Simulation summary

With DFT (LDA), we obtain for a sheet of CuSnO2 [P4mm] (1 layer) a workfunction of 5.44 eV.
With DFT-PBEsol, we obtain for Ru(10-10) surface (slab thickness = 18.6 Å) a workfunction of 4.90 eV. As measured, it has a work function of 4.6 eV (single crystal, (10-10) face, recommended from several methods).
Calculations on ordered PtGe₀.₅Si₀.₅(100) surface [Pmma, orthorhombic] (slab thickness = 7.4 Å) with DFT-PBEsol (remark: doubtful) yield a workfunction of 5.01 eV.
Calculations on CNTiW(11-20) surface [P3m1, trigonal] (slab thickness = 4.3 Å) with DFT (LDA) yield a workfunction of 4.32 eV.
With DFT-PBEsol, we obtain for C₂NbTi(11-20) surface [R-3m, rhombohedral] (slab thickness = 4.6 Å) a workfunction of 3.96 eV.
Calculations on a thin (100)-oriented layer of O₂V (ca. 9 Å thick, outermost oxygen exchanged for selenium) with DFT-PBEsol yield a workfunction of 5.09 eV.
With DFT-PBE, we obtain for a thin (111)-oriented layer of CoSi₂ (ca. 12 Å thick, outermost silicon exchanged for tantalum) a workfunction of 3.54 eV.
With DFT-PBEsol, we obtain for orthorhombic PtSi(001) surface (slab thickness = 6.0 Å) a workfunction of 4.69 eV. Experimentally, PtSi (Pnma) has a work function of 5.4 eV (300 K).
With DFT-PBEsol, we obtain for a thin (11-20)-oriented layer of BaSn₅ (ca. 8 Å thick, outermost tin exchanged for germanium) a workfunction of 3.53 eV.
Calculations on a thin (001)-oriented layer of C₂La (thickness t ≈ 13 Å) with DFT-r2SCAN yield a workfunction of 3.86 eV.
With RPBE, we obtain for the (111) surface of Li3As [Pm-3m] (11.4 Å film) a workfunction of 3.68 eV.
Calculations on a (100) film of TaAs (about 9 Å thick, with Ge for the outermost As) with HSEsol (remark: doubtful: this k-mesh is coarse for a metal) yield a workfunction of 4.75 eV.